crystal	symmetry	case	method	remark	result
beta-gallium oxide	C2/m	N atom occupying an O lattice site, 3-coordinate O site, mean O–Ga bond length 1.87 Å, spin-only moments 1 μB (charge +2) and 0 μB (charge +1), charge +2 in a higher-lying local minimum	DD-r²SCAN	-	offset ΔQ of the potential energy curve minima for charge states +2 and +1 2.96 amu^½ Å; largest shift in atomic position between the relaxed +2 and +1 charge states 0.22 Å
bare tungsten(110)	-	full inhibitor layer of dichlorodimethylsilane (bound by SiMe2Cl2 → SiC2H6* + 2 Cl*), grafting density 2.0 molecules/nm², 1.48 nm² simulation cell	r²SCAN+rVV10	this method missed its lab check on layers' densities and losses; its electronic state is in doubt	average reaction energy per molecule -3.46 eV; adsorption reaction energy of the weakest-bound molecule in the layer (negative = exothermic) -3.30 eV
clean In2O3(111) surface of the bixbyite phase	-	reaction In(hfac)2* + Hhfac(g) → In(hfac)3* + H* (on O) at a top In atom (originally bonded to 5 O), 1.78 nm² surface cell	HSE06-D3(BJ)//r²SCAN+rVV10	not checked against measurements; a state may be metastable; crowded by its periodic images	reaction energy for uptake of the ligand -1.08 eV
the gas-phase reaction MgMe2 → MgMe + Me	-	-	a collision-limit estimate on ωB97M(2)//PBE0-D3(BJ)	not checked against measurements	log10 of an upper bound on the high-pressure rate constant in s⁻¹ at 200 °C -12.2; log10 of an upper bound on the high-pressure rate constant in s⁻¹ at 300 °C -7.1; log10 of an upper bound on the high-pressure rate constant in s⁻¹ at 400 °C -3.5
excess Ba atom in non-crystalline Si3N4	-	ensemble mean over amorphous models, lowest-energy site in each	PBEsol on r²SCAN geometries	not checked against measurements; a learned potential made the glass; the guest binds to a flaw of the glass in some cells; this method may prefer other sites; a charge between them is left out, as it didn't stay on the guest	ε(2+/0) − Ev 0.96 eV
gaseous PHBr	-	name: bromohydridophosphorus	r²SCAN-D4//ωB97X-D3(BJ)	not checked against measurements	vertical IP 9.17 eV; adiabatic ionization energy 9.09 eV; E(neutral) − E(anion) with both at the neutral equilibrium geometry 1.27 eV; EA_adiab 1.42 eV; vertical detachment energy of the anion 1.49 eV
gas-phase reaction Hf(CH3)2Cp2 + SiH(NH2)3 → HfH(CH3)Cp2 + Si(CH3)(NH2)3	-	second reactant: a molecular model of a hydride on nitride; surface modeled: silicon nitride	ωB97M-V//ωB97X-D3(BJ)	not checked against measurements	ΔH‡(298 K) relative to separated reactants on the singlet surface 76.8 kJ mol⁻¹
neutral complex [Ge(C2O4)2(H2O)2] in water	-	octahedral, singlet, ligand bound by 4 carboxyl O; ligand, in any protonation state: oxalate	ωB97M-V/SMD//B3LYP-D4 with no outer waters	-	E(HOMO) -10.692 eV; E(LUMO) (may correspond to a diffuse state) 0.344 eV; ΔE_solv (continuum model) -276.1 kJ mol⁻¹; electric dipole moment (μ) 21.34 D
otherwise H-covered Si(001)-2×1	-	band of the antisymmetric Si-H stretch of SiH3 bonded to Si (2 modes per cell) at the reacting site after the step Si2H6(g) → SiH3* + SiH3* (at the two atoms of one dimer (bare Si and bare Ge)), 2.4 nm² cell	rev-vdW-DF2	the product may have lower forms	intensity-weighted mean harmonic frequency 2137 cm-1
BH2* dissociation to BH* + H* at the (111) surface of nickel	-	-	optB88-vdW//rev-vdW-DF2	the same calculation in rev-vdW-DF2 missed its lab check	activation energy (Ea) relative to the adsorbed reactant state 0.15 eV
hydrogenated amorphous Si network (H12Si108) in which 10% of the atoms are H	-	one H2O molecule, at rest in the lowest-energy site of one cell, centered 2.69 Å from the nearest atom of the pristine glass, shortest H–H contact 1.89 Å	r²SCAN+rVV10	a learned potential made the glass; for the intact gas, which may also react with the glass	sum of the net Bader charges of the molecule's atoms -0.04 e; r_max (longest bond in the molecule) 0.970 Å; greatest distance moved by any atom of the glass 0.05 Å; host strain energy 0.01 eV
third transition state in the aqueous cleavage of the Si-O bond of Si(OSiH3)(OH)F-OSiH3 (a cluster model of SiO2) by water (helped by H3PO4)	-	3 further explicit waters, etchant at 1 mol/L, associative path; at this point: H transfer	B3LYP-D4/C-PCM	-	Si(central)–O(leaving) bond length 1.855 Å; magnitude of the imaginary wavenumber 515 cm-1